Computed values

At the HSE level, L12 Fe3Pt (Pm-3m) (+3% biaxial strain in the (111) plane, other dimensions held) shows a density of states within about 0.2 eV of the Fermi level of 0.274 states/eV per atom, a spin polarisation near the Fermi level of -34.05 % and a largest spin moment on one atom of 3.322 μB. As measured, unstrained Fe3Pt (Cu3Au type, Pm-3m) has an ordered moment of 2.7 μB (for Fe, 4.2 K, atomically ordered).
At the HSEsol level, ZrNiCdAl (P-6m2, No. 187) (with the lattice vectors of ZrNiAuAl) shows a density of states within about 0.2 eV of the Fermi level of 0.311 states/eV per atom.
According to rev-vdW-DF2, NbCdI4 (C2/m) has a density of states within about 0.2 eV of the Fermi level of 0.756 states/eV per atom.
At the HISS level, Ca2HfZrSb4 (P2/m, No. 10) shows a density of states within about 0.2 eV of the Fermi level of 0.117 states/eV per atom.
At the r2SCAN+SOC level, WPt5 (P-62m, No. 189) (under 3 GPa) shows a density of states within about 0.2 eV of the Fermi level of 0.986 states/eV per atom.
At the revTPSS level, HfGeP (P4/nmm) shows a density of states within about 0.2 eV of the Fermi level of 0.317 states/eV per atom.
According to r2SCAN+SOC, dihafnium silicide (I4/mcm, No. 140) (+2% [110] uniaxial strain) has a density of states within about 0.2 eV of the Fermi level of 0.332 states/eV per atom, an energy relative to the unstrained cell of 5.426 meV/atom and a uniaxial stress, positive in tension of 4.657 GPa.
According to HSE, Y2SbSe (P4/mmm, No. 123) has a density of states within about 0.2 eV of the Fermi level of 0.298 states/eV per atom, a mean Fermi velocity of 8.349 10⁵ m/s, a shear modulus (Hill average) of 44.65 GPa, a Young's modulus (Hill average) of 111.1 GPa, an elastic constant C11 of 127.3 GPa and an elastic constant C12 of 68.48 GPa.
According to GGA-PBEsol, ZrV4W (F-43m) (at 9 GPa) has a density of states within about 0.2 eV of the Fermi level of 1.357 states/eV per atom.
At the rev-vdW-DF2 level, Sn2SiGe2 (R3m, No. 160) shows a density of states within about 0.2 eV of the Fermi level of 0.106 states/eV per atom.
According to HSE, NbPt3 (Pm-3m, No. 221) ((001) in-plane biaxial strain of +0.5%) has a density of states within about 0.2 eV of the Fermi level of 1.094 states/eV per atom, a mean Fermi velocity of 2.852 10⁵ m/s, an energy relative to the unstrained cell of 0.377 meV/atom and a mean in-plane stress, positive in tension of 1.101 GPa.
At the GGA-PBEsol level, MoPt2 (I4/mmm, No. 139) (remark: doubtful: the average over energy may be far from the value at the Fermi level itself, and can even change the other way) shows a density of states within about 0.2 eV of the Fermi level of 0.728 states/eV per atom.
At the LDA level, Heusler Co2MnTi (Fm-3m, No. 225) shows a density of states within about 0.2 eV of the Fermi level of 0.631 states/eV per atom, a mean Fermi velocity of 2.693 10⁵ m/s, a spin polarisation near the Fermi level of 4.23 % and a largest spin moment on one atom of 2.760 μB.
At the r²SCAN level, VAu (Cmmm, No. 65) shows a density of states within about 0.2 eV of the Fermi level of 1.054 states/eV per atom, a mean Fermi velocity of 2.673 10⁵ m/s, a Drude plasma energy (mean over directions) of 4.390 eV and a resistivity times mean free path, ρλ (mean over directions) of 9.053 10⁻¹⁶ Ω m².
According to GGA-PBEsol, ZrRhNiCu (Pmmm, No. 47) (+3% [001] uniaxial strain) has a density of states within about 0.2 eV of the Fermi level of 0.221 states/eV per atom, a mean Fermi velocity of 3.650 10⁵ m/s, an energy relative to the unstrained cell of 6.696 meV/atom and a uniaxial stress, positive in tension of 5.457 GPa.
At the LDA level, FeCu4S4 (I-42m, No. 121) (+3% [001] uniaxial strain) shows a density of states within about 0.2 eV of the Fermi level of 0.403 states/eV per atom, a spin polarisation near the Fermi level of 70.35 % and a largest spin moment on one atom of 2.876 μB.